## InMnNO (Pmc21), constrained to the MgInNO lattice
r²SCAN results
remark: without LO-TO splitting
highest-frequency Γ mode without LO–TO splitting: 572 cm⁻¹

## Pt8Ta (I4/mmm), [100] axis strained uniaxially by -1.6%
GGA-PBEsol results
remark: without LO-TO splitting
highest-frequency Γ mode without LO–TO splitting: 186 cm⁻¹

## TaK2FrO4 (I-42m)
HSE06 results
remark: without LO-TO splitting
highest-frequency Γ mode without LO–TO splitting: 845 cm⁻¹

## NiIr2Zr (P4/mmm)
PET-OMat-S (machine-learned potential) results
remark: without LO-TO splitting
highest-frequency Γ mode without LO–TO splitting: 219 cm⁻¹

## Al2Sr (P6/mmm)
GGA-PBEsol results
remark: without LO-TO splitting
highest-frequency Γ mode without LO–TO splitting: 337 cm⁻¹

## Ca3BaSe4 (Cmmm), constrained to the BaCa3S4 lattice
GGA-PBEsol results
remark: without LO-TO splitting
highest-frequency Γ mode without LO–TO splitting: 264 cm⁻¹

## CoIr2Ba (R3m)
GGA-PBEsol results
remark: without LO-TO splitting
highest-frequency Γ mode without LO–TO splitting: 237 cm⁻¹

## MoZr7 (P4/mmm)
GGA-PBEsol results
remark: without LO-TO splitting
highest-frequency Γ mode without LO–TO splitting: 195 cm⁻¹

## SnAuBa (P63/mmc), -0.75% biaxial strain parallel to (11-20)
HSEsol results
remark: without LO-TO splitting
highest-frequency Γ mode without LO–TO splitting: 156 cm⁻¹

## In4GaP4Sb (Imm2), at 6 GPa
PET-MAD-S 1.6 (machine-learned potential) results
remark: without LO-TO splitting
highest-frequency Γ mode without LO–TO splitting: 367 cm⁻¹

## AgTi2 (I4/mmm), [100] axis strained uniaxially by -2%
r²SCAN results
remark: without LO-TO splitting
highest-frequency Γ mode without LO–TO splitting: 294 cm⁻¹

## SnV3N (Pm-3m)
GAM results
remark: without LO-TO splitting
highest-frequency Γ mode without LO–TO splitting: 590 cm⁻¹

## WVN2 (Pmm2)
r²SCAN results
remark: without LO-TO splitting
highest-frequency Γ mode without LO–TO splitting: 648 cm⁻¹

## NbPt2 (Immm)
HISS results
remark: without LO-TO splitting
highest-frequency Γ mode without LO–TO splitting: 207 cm⁻¹

## SrPbF6 (R-3m), on the lattice of SrGeF6
PBEsol+U results
remark: without LO-TO splitting
highest-frequency Γ mode without LO–TO splitting: 643 cm⁻¹

## Sn2CdPb3S6 (Amm2)
MACE-MPA-0 (machine-learned potential) results
remark: without LO-TO splitting
highest-frequency Γ mode without LO–TO splitting: 239 cm⁻¹

## Sn2HfS6 (R-3), at 2 gigapascals
r2SCAN+D3(BJ) results
remark: without LO-TO splitting
highest-frequency Γ mode without LO–TO splitting: 341 cm⁻¹

## VRb2Cl3F (Immm), [001] axis strained uniaxially by +2.4%
r²SCAN results
remark: not the ground state; without LO-TO splitting
highest-frequency Γ mode without LO–TO splitting: 370 cm⁻¹

## Cu2ZnY3 (P4/mmm)
HSE06 results
remark: without LO-TO splitting
highest-frequency Γ mode without LO–TO splitting: 160 cm⁻¹

## ZnAl4Sb4S (R3m)
HSE06 results
remark: without LO-TO splitting
highest-frequency Γ mode without LO–TO splitting: 441 cm⁻¹

## Co3Ag2Ni3 (P3m1)
r²SCAN results
remark: without LO-TO splitting
highest-frequency Γ mode without LO–TO splitting: 292 cm⁻¹

## Kr (Pm-3n), at 1.5 gigapascals
r2SCAN+D3(BJ) results
remark: without LO-TO splitting
highest-frequency Γ mode without LO–TO splitting: 125 cm⁻¹

## Ag3Pt (Pm-3m), +2% (111) biaxial strain, out-of-plane dimension fixed
GGA-PBEsol results
remark: without LO-TO splitting
highest-frequency Γ mode without LO–TO splitting: 171 cm⁻¹

## AuLaSe2 (C2/m)
GGA-PBEsol results
remark: without LO-TO splitting
highest-frequency Γ mode without LO–TO splitting: 235 cm⁻¹